DFT results

* Pb2Cs2Si2O7 in P-3m1, no. 164: r2SCAN E above hull 0.0 meV per atom, cohesive energy 5.11 eV atom⁻¹, density 5.78 g/cc, ΔEf with SOC -2.288 eV atom⁻¹